Simulation summary

Task: estimate the GGA-PBEsol result for ScYSi2O7 (C2, No. 5) (+2% uniaxial strain along [100], other dimensions held).
Answer: static k value 10.6

Task: estimate the GGA-PBEsol result for TiSiO4 (Cmmm) (remark: doubtful).
Answer: static k value 102.3
As measured, Ti0.5Si0.5O2 (alloy) has a static permittivity of 23 (sol-gel film calcined at 600 C, 0.5 kHz to 13 MHz, approximate).